65.6SiO2·19.4TiO2·7.5P2O5·7.5ZrO2 glass by r²SCAN+rVV10 (remark: a learned potential made the glass; this method failed its lab check; its conductivities tend to be low) -> thermal conductivity (Allen-Feldman, 600 K) 0.958 W/(m·K)